Simulation summary

1. amorphous Si3N4 with 4.3 × 10¹⁴ F/cm² and 4.3 × 10¹⁴ NH/cm², etch step (*N)2(*NH)SiF + HF(g) + NH3(g) → (*N)(*NH)SiF2 + *NH + NH3(g) (HF breaking the Si-N back bond (to *N), with NH3 as the proton's relay), 1.16 nm² slab cell, reaction at the Si with starting bonds of 1.59 Å to F and 1.69, 1.80 and 1.84 Å to N, of which the 1.84 Å one is cleaved: HSE06-D3(BJ)//r2SCAN+rVV10 (remark: not checked against measurements; its edge-sharing tetrahedra may be unusually reactive; one patch of a glass that a learned potential made; one site of one small amorphous model; the surface is metastable, as it has a lower form) reaction energy (from the separated reactants to the separated products) -2.17 eV, reaction energy (from the separated reactants to the adsorbed products, before desorption) -2.66 eV, desorption energy of the gaseous product 0.49 eV